Calculated properties

When rhombohedral Mg5Zn2O7 [R-3m] is calculated with DFT (PBEsol), the Debye temperature (elastic) is 734.6 K.